Computed values

compound; case; functional; energy relative to the unstrained cell [meV/atom]; mean in-plane stress, positive in tension [N/m]
lanthanum diiodide (LaI2); two-dimensional crystal, under an in-plane biaxial strain of +1.6%; MACE-MPA-0 (machine-learned potential); 4.790; 0.890